DFT results

Within HSE06 hybrid DFT, near-interface V_O, a-Al2O3 on bixbyite In2O3(001) (0.0 Å deep in the a-Al2O3 layer measured from interface 2, bonded to 2 Al and 2 In) (remark: one site in one model; shallow levels aren't counted; includes a wider rearrangement of the stack; a lower structure may be missing) is found to have a thermodynamically stable charge state for all Fermi levels in the gap of bixbyite In2O3 of 2 e.